Computed values

1. C-substituted InSb (F-43m, 6.25% C occupancy on the Sb site, 9.0×10²⁰ cm⁻³), without spin-orbit coupling, r2SCAN+rVV10 cell size and shape kept as before doping, periodically spaced neutral dopants: HSE06 on r²SCAN geometries (remark: this method missed its lab check; the doped cell's gap is inverted) shift of the absorption edge to higher energy 0.198 eV
2. GaSb (space group F-43m) doped with Si to 1.1×10²¹ cm⁻³ (6.25% substitution of Sb), without spin-orbit coupling, r2SCAN+rVV10 cell size and shape kept as before doping, periodically spaced neutral dopants: LAK on r²SCAN geometries (remark: the same calculation in HSE06 missed its lab check) Burstein–Moss shift of the undoped host at the same hole concentration in the rigid-band approximation 0.706 eV, plasma effective mass of holes (undoped host, rigid bands, same carrier density) 0.354 m0, unscreened plasma energy of the undoped host in the rigid-band approximation at the same hole concentration 2.07 eV